Computed values

With HSE06 hybrid DFT, we obtain for a normal As-As bond with an extra N atom near the Al2O3/In0.5Ga0.5As(001) interface with As termination (1.2 Å into the In0.5Ga0.5As from interface 1, the upper As-terminated (001) face of In0.5Ga0.5As against Al2O3) (remark: one site in one model; a metastable level; includes a wider rearrangement of the stack; this method missed its lab check) a transition level above valence band of In0.5Ga0.5As (+1/0) of 0.23 eV and a transition level above valence band of In0.5Ga0.5As (0/-1) of 0.15 eV.